MgPb2S2Se (P-3m1) was studied in HSE06, where its computed E_gap equals 0.81 eV.
Within HSE06, the TiWB2 (110) surface (Amm2) (thickness t = 4.4 Å) is found to have a computed E_gap of 0.00 eV.
Within HISS+SOC, a two-dimensional crystal of WMoS3Se (Pmc21) (3 layers thick) is found to have a computed E_gap of 1.27 eV.
Experiment gives bulk Fe3Al (Fm-3m) a band gap of 0 eV (metallic, no gap). Within HSE06, the Fe3Al (100) surface (I4/mmm) (thickness t = 8.0 Å) is found to have a computed E_gap of 0.00 eV.